First-principles data

| formula | system | functional | remark | smallest in absolute value of the three ⁹Be principal hyperfine couplings [MHz] | middle in absolute value of the three ⁹Be principal hyperfine couplings [MHz] | largest-magnitude principal ⁹Be hyperfine value [MHz] |
|---|---|---|---|---|---|---|
| h-BN | complex of a beryllium dopant on a boron site and a carbon dopant on a nitrogen site, at the measured lattice, charge 0, spin 1, about C2v symmetry, nucleus: Be with 2 N at 1.51 Å and 1 C at 1.76 Å, part of the defect, 1.76 Å from the atom with the most spin | HSE06 hybrid DFT | the ground state is unsure | -2.38 | -2.64 | -11.7 |